{"compound": "amorphous In-Ga oxide (In:Ga = 1:2)", "system": "In atom (neighbours O at 2.07, 2.08, 2.09, 2.10 and 2.59 Å; nearest metal Ga at 3.14 Å; 2.73 Å from the defect) at interstitial H (charge +1; as a hydroxyl; nearest metals Ga at 2.3 Å, Ga at 2.7 Å, In at 2.7 Å, Ga at 2.8 Å and Ga at 2.9 Å)", "method": "r2SCAN ΔSCF", "remark": "not checked against measurements; a learned potential made the glass; includes a lasting rearrangement of the glass; without the cell's charged background, about 0.2 eV higher per unit of positive charge", "indium 3d core-level binding energy minus its mean value in the film without defects [eV]": 0.26}
{"compound": "(110)-oriented 180° domain boundary in polar orthorhombic Zr0.75Hf0.25O2, space group Pca2_1", "system": "with the tetragonal pattern kept and the polar layers shifted by half a cell, cations ordered with one Hf in each 12-atom cell", "method": "r2SCAN+rVV10", "remark": "not checked against measurements", "calculated band gap (of a single domain, on the supercell's k-mesh) [eV]": 4.48, "calculated band gap (with the walls, on the supercell's k-mesh) [eV]": 4.40, "ΔE_VBM relative to a single domain [eV]": 0.07, "conduction band edge relative to a single domain's [eV]": -0.01}
{"compound": "2H-aluminium nitride", "system": "Li_Al–O_N complex, charge 0, spin 1/2, about Cs symmetry, nucleus: N with 3 Al at 1.82 to 1.85 Å and 1 Li at 1.92 Å, 3.31 Å from the atom with the most spin, mean of 2 alike", "method": "PBEsol on HSE06 geometries", "¹⁴N Fermi contact hyperfine constant [MHz]": 3.79, "axial part b of the ¹⁴N hyperfine interaction (A∥ = a_iso + 2b) [MHz]": 4.30, "integrated spin magnetization in the atom's Voronoi volume [electrons]": 0.089}
{"compound": "interstitial H near the interface of orthorhombic HfO2(100) on amorphous SiO2", "system": "4.0 Å into the orthorhombic HfO2 from interface 2, bonded to 1 O at charge +1, bonded to 3 Hf at charge -2", "method": "TASK", "remark": "one site in one model; the same calculation in HSE06 missed its lab check", "E(+1/-1) − E_v, orthorhombic HfO2 [eV]": 3.30}
{"compound": "GeH4 + NH2 → GeH3 + NH3 (abstraction, gas phase)", "method": "PBE0-D3(BJ)//ωB97X-D3(BJ)", "remark": "the same calculation in ωB97M-V missed its lab check on activation energies", "Δ‡H at 298 K (doublet PES, referenced to separated reactants) [kJ/mol]": -2.5}
{"compound": "amorphous In-Ga-Zn oxide (In:Ga:Zn = 2:3:1)", "system": "O atom (bonded to 2 Ga and 1 Zn at 1.82 to 2.09 Å), defect-free, quenched sample 5", "method": "r2SCAN with semicore states", "remark": "such values missed their lab check; a learned potential made the glass", "¹⁷O QCC (C_Q) [MHz]": 4.84}
{"compound": "adsorbate-free GaAs(110) at an in-plane lattice strain of +3.0%", "system": "neutral Si atom on Ga's site, surface cell area 1.44 nm²", "method": "HSE06-D3(BJ)//r2SCAN+rVV10", "remark": "r2SCAN+rVV10 missed its lab check; includes a rearrangement of the surface; its electronic state is in doubt", "subsurface segregation energy from layer 6 to layer 3, negative if favored [eV]": -0.31}
{"compound": "reaction Ti(CH3)Cp2* → TiCp2* + CH3* on Si/Ti-terminated Ti5Si3(0001)", "method": "optB88-vdW//rev-vdW-DF2", "remark": "this method puts whole depositions too far uphill; the program warned about an electronic state; an adsorbate's ring lies on the surface, and has nearly left its metal", "reaction energy for separately adsorbed reactants and products [eV]": -0.86}
{"compound": "cubic ordered Ga0.25Al0.75P", "space_group": "P-43m, No. 215", "system": "Co_i, ordered phase of the alloy", "method": "r²SCAN", "remark": "a lower state may be missing", "unpaired-electron count n_unp at a net charge of +1": 2, "unpaired-electron count n_unp at a net charge of 0": 1, "unpaired-electron count n_unp at a net charge of -1": 0.0, "local magnetic moment on the Co atom in charge state +1, within its PAW sphere [Bohr magnetons]": 1.77, "local magnetic moment on the Co atom in charge state 0, within its PAW sphere [Bohr magnetons]": 1.10}
{"compound": "the reaction BH2OC(CF3)(CHC(CF3)(O))* → BHOC(CF3)(CHC(CF3)(O))* + H* on Ir(111)", "method": "r2SCAN+rVV10//rev-vdW-DF2", "remark": "the same calculation in rev-vdW-DF2 missed its lab check; a bond is so stretched that an adsorbate may be little more than its pieces; a lower, chelated state may have been missed; the path may not begin at the reactant's pose; no saddle was found on the path", "forward barrier on the proposed reaction coordinate, measured from the adsorbed reactant [eV]": 0.00}
{"compound": "clean monoclinic HfO2(001) slab", "system": "surface Hf atom (bonded to 4 O, and to 2 Cl of the adsorbate; 0.8 Å below the adsorbate-free surface's top heavy atom) beside intact adsorbed ZrCl4, areal coverage of 0.95 per square nanometer", "method": "HSE06 ΔSCF on r2SCAN+rVV10 geometries", "remark": "its lab check passed, but had no case like this; the surface is metastable, as it has a lower form; partly dissociated, with a bond stretched by over 18%; a bond of the surface opens; less sure for a transition metal in a compound", "Hf 4f7/2 binding energy shift relative to the substrate peak [eV]": 0.31}
{"compound": "hydroxylated hexagonal La2O3(0001), with 10.0 OH per nm²", "system": "Cl atom (in Cl3Ti; bonded to Ti, and to La of the surface; accepting 2 H bonds from O; one of 2 alike) of the adsorbed product of the step O-H* + TiCl4 → O-TiCl3* + HCl, coverage 0.83 per nm²", "method": "r2SCAN ΔSCF on r2SCAN+rVV10 geometries", "remark": "not checked against measurements; one of several forms of this termination; the surface is metastable, as it has a lower form; the product may have lower forms", "initial-state contribution to the chlorine 2p3/2 chemical shift from chlorine bonded to titanium in TiCl4 vapour [eV]": -3.00}